First-principles data

Formula & Space group & Theory & Result \\
\hline
YSnSe & I4/mmm & r2SCAN+rVV10 & mean Bader basin volume (Y) 15.9 Å³; mean Bader basin volume (Sn) 28.7 Å³; mean Bader basin volume (Se) 30.6 Å³ \\
diamminemagnesium chloride & Imma & r2SCAN+rVV10 & mean Bader basin volume (Mg) 5.3 Å³; mean Bader basin volume (N) 16.2 Å³; mean Bader basin volume (H) 3.6 Å³; mean Bader basin volume (Cl) 30.8 Å³ \\
Tl3Mn2Br8 & C2/m & r2SCAN+U+rVV10 & mean Bader basin volume (Tl) 32.5 Å³; mean Bader basin volume (Mn) 14.4 Å³; mean Bader basin volume (Br) 39.0 Å³ \\
ZrFe4Sb & F-43m & r2SCAN & mean Bader basin volume (Zr) 13.9 Å³; mean Bader basin volume (Fe) 13.2 Å³; mean Bader basin volume (Sb) 21.9 Å³ \\
NaAg2F3 & Pmmn & r2SCAN & mean Bader basin volume (Na) 7.7 Å³; mean Bader basin volume (Ag) 17.2 Å³; mean Bader basin volume (F) 13.3 Å³ \\
Co2Ni3 & C2/m & r2SCAN & mean Bader basin volume (Co) 10.6 Å³; mean Bader basin volume (Ni) 10.9 Å³ \\
HgN2I2 & C2/m & r2SCAN+rVV10 & mean Bader basin volume (Hg) 22.8 Å³; mean Bader basin volume (N) 19.2 Å³; mean Bader basin volume (I) 44.2 Å³ \\
Ru3Rh13 & Amm2 & r2SCAN & mean Bader basin volume (Ru) 13.4 Å³; mean Bader basin volume (Rh) 13.7 Å³ \\
ScZr3C2Te2 & P3m1 & r2SCAN & mean Bader basin volume (Sc) 10.7 Å³; mean Bader basin volume (Zr) 13.7 Å³; mean Bader basin volume (C) 17.0 Å³; mean Bader basin volume (Te) 29.9 Å³ \\
AgPdF6 & P-1 & r2SCAN & mean Bader basin volume (Ag) 14.8 Å³; mean Bader basin volume (Pd) 10.4 Å³; mean Bader basin volume (F) 13.5 Å³ \\
RbHIF7 & P-1 & r2SCAN & mean Bader basin volume (Rb) 25.8 Å³; mean Bader basin volume (H) 0.9 Å³; mean Bader basin volume (I) 12.2 Å³; mean Bader basin volume (F) 15.8 Å³ \\
Ca3GaSn12 & P4/mmm & r2SCAN & mean Bader basin volume (Ca) 14.4 Å³; mean Bader basin volume (Ga) 21.2 Å³; mean Bader basin volume (Sn) 29.8 Å³ \\
Zr4C2Bi & R-3m & r2SCAN & mean Bader basin volume (Zr) 16.7 Å³; mean Bader basin volume (C) 15.3 Å³; mean Bader basin volume (Bi) 30.5 Å³ \\
YPd2Al2 & P4/nmm & r2SCAN & mean Bader basin volume (Y) 16.1 Å³; mean Bader basin volume (Pd) 28.7 Å³; mean Bader basin volume (Al) 9.2 Å³ \\
Tl2Zn(H2P2O7)2·2H2O & P-1 & r2SCAN & mean Bader basin volume (Tl) 30.9 Å³; mean Bader basin volume (Zn) 8.7 Å³; mean Bader basin volume (H) 1.5 Å³; mean Bader basin volume (P) 2.9 Å³; mean Bader basin volume (O) 16.8 Å³ \\
La2Pd3Ag & Pnma & r2SCAN & mean Bader basin volume (La) 21.5 Å³; mean Bader basin volume (Pd) 22.8 Å³; mean Bader basin volume (Ag) 20.6 Å³ \\